K2MnSn3O8 [R3m]
functional: r2SCAN+U
largest sphere-integrated spin magnetisation: 4.17 Bohr magnetons

KSrMnO4 [P212121]
functional: r2SCAN+U
opposite-spin valence band edge below the VBM: 1.15 eV
opposite-spin CBM relative to the overall CBM: 0.85 eV

C10H7Br5O [P-1]
functional: r2SCAN+rVV10 shifted to the HSE06 gap
refractive index extrapolated to infinite wavelength: 1.86
high-frequency relative permittivity: 3.45
589 nm refractive index: 1.91
optical anisotropy Δn in the long-wavelength limit: 0.299
birefringence at a wavelength of 589 nm: 0.346
ν_d: 22

Mn3Al5 [I4/mmm]
functional: r2SCAN
average volume per atom: 14 Å^3/atom